{"formula": "bare tetragonal SrTiO3(001), SrO-ended", "case": "ordered monolayer of C6H6O (R-OH → RO* + H*, R = phenyl, H* on a surface anion), 2.2 molecules per nm², 2 per cell", "xc": "rev-vdW-DF2", "remark": "not checked against measurements", "monolayer formation energy per molecule from the uncoated substrate and the vapor (negative values favorable) [eV]": -2.01, "monolayer formation energy per unit area from the uncoated surface and the gas (negative if favourable) [eV/nm²]": -4.4}